Calculated properties

Crystal, Symmetry, Case, Functional, Average volume per atom [Å^3/atom]
LiScRhP, F-43m, -, r²SCAN, 13.8
GeSb2S4, "R-3m, rhombohedral", -2% biaxial strain in the (0001) plane, r2SCAN+rVV10, 22.5